## Rb₃Cr₄O₁₂ (R3, rhombohedral)
r2SCAN+U results
net magnetic moment μ: 0.00 μB per atom

## Nb₂VAl (P4₂/mmc, tetragonal)
r²SCAN results
net magnetic moment μ: 0.00 μB per atom

## Gd₂MgAu₂ (P4/mbm, tetragonal)
r²SCAN results
net magnetic moment μ: 3.05 μB per atom

## Ta2FePtSn2 (P-4m2)
r²SCAN results
net magnetic moment μ: 0.00 μB per atom

## PbYCuS₃ (Pnma, orthorhombic)
r²SCAN results
net magnetic moment μ: 0.00 μB per atom

## Ba5Zn5Tl (P-6m2)
r²SCAN results
net magnetic moment μ: 0.00 μB per atom

## Rb₂MoCl₄ (I4/mmm, tetragonal)
r2SCAN+rVV10 results
net magnetic moment μ: 0.00 μB per atom

## Lu2MgSe4 (Fd-3m)
r2SCAN+rVV10 results
net magnetic moment μ: 0.00 μB per atom

## BeB₂O₄ (P3₁, trigonal)
HSE results
net magnetic moment μ: 0.00 μB per atom

## GdBiI₆ (R3̄, rhombohedral)
r2SCAN+rVV10 results
net magnetic moment μ: 0.88 μB per atom

## CaMnTc₂O₆ (Pc, monoclinic)
HSE results
net magnetic moment μ: 0.00 μB per atom

## RuIr₂B₂ (P6₃/mmc, hexagonal)
r²SCAN results
net magnetic moment μ: 0.00 μB per atom